First-principles data

We ran HSE06 on an Ag_Zr center in monoclinic zirconium dioxide (space group P2₁/c, no. 14) (charge -2, spin 1/2, about C1 symmetry, nucleus: Zr with 7 O at 1.97 to 2.28 Å, 3.84 Å from the atom with the most spin) (remark: not checked against measurements; the sign means little, as η is near 1) and found that its ⁹¹Zr quadrupole coupling constant CQ is 31.1 MHz and its asymmetry parameter of the electric-field-gradient (EFG) tensor is 0.98. When the (B_Si–Sc_Si) defect complex in 4H-silicon carbide (space group P6₃mc, no. 186) (4H polytype, charge -1, Cs symmetry, local vibrational mode: the highest of 4, in a phonon gap) is calculated with PBEsol at r2SCAN's lattice (remark: its lab check passed, but had no case like this), the harmonic vibrational frequency is 716 cm-1. When an intermediate of the gas-phase oxidative addition Rh(EtCp) + GeH4 → RhH(EtCp)(GeH3) (triplet state, old and new bonds both present) is calculated with ωB97M-V//ωB97X-D3(BJ) (remark: not checked against measurements), the relative enthalpy at 298 K (vs. separated reactants) is -104.9 kJ mol⁻¹. When the pre-reaction complex of the gas-phase protolysis Al(CH₃)₂Cl + (CH₃)₃CNH₂ → Al((CH₃)₃CNH)(CH₃)Cl + CH₄ (2S+1 = 1) is calculated with PW6B95-D3(BJ)//ωB97X-D3(BJ) (remark: not checked against measurements), the relative enthalpy at 298 K (vs. separated reactants) is -127.3 kJ mol⁻¹. When the reaction Sr(NH3)* + 2 F* → Sr vacancy + SrF2(NH3)(g) at a top Sr atom (originally bonded to 7 F) on SrF2(111) (1.29 nm² cell) is calculated with HSE06-D3(BJ)//r2SCAN+rVV10 (remark: not checked against measurements), the etch product desorption energy is 6.37 eV. We ran r2SCAN on a Zn atom (neighbours O at 1.87, 1.96, 2.05 and 2.07 Å; nearest metal Ga at 2.89 Å; 2.5 Å from the defect) at interstitial H (charge +1; as a hydroxyl; nearest metals Zn at 2.5 Å, Zn at 2.5 Å, Zn at 2.5 Å, Zn at 2.8 Å and Zn at 2.8 Å) in a-GaZnO (Ga:Zn = 1:2) (remark: not checked against measurements; a learned potential made the glass; without the cell's charged background, about 0.2 eV higher per unit of positive charge; with the core hole its sign may differ) and found that its Zn 1s BE shift (initial state only) vs. mean Zn BE of the defect-free film is 0.40 eV and its initial-state contribution to the Zn 1s binding energy shift, referenced to the same atom with no defect present is 0.47 eV. We ran PBEsol on randomly distributed substitutional Re on Ti sites in titanium disilicide (space group Fddd, no. 70) (defect-to-lattice-site ratio 11.9:100, corresponding to 36% of the titanium positions) and found that its shortest Re–Re distance is 3.11 Å, its d_min(Re–Ti) is 3.11 Å, its d_min(Re–Si) is 2.47 Å, its shortest Ti–Ti distance is 3.07 Å, its d_min(Ti–Si) is 2.50 Å and its shortest Si–Si distance is 2.43 Å. When one Zn atom on free-standing monolayer 1H-MoTe2 with two Te vacancies, one in each face and as close as they can be is calculated with r2SCAN+rVV10 (remark: not checked against measurements; the path didn't fully converge; may not be converged; a trap on the path costs more to leave; assumes that the spin changes freely; leaving the opening costs more), the penetration barrier through the sheet from the landing site is 0.52 eV.